[rVV10] BaSr2Cu (space group R3m), Hf substituting for Sr (site 1 of 2), 1 in 14 (remark: doubtful: it includes the strain energy of another functional's geometry): substitution energy E_sub = 1.7 eV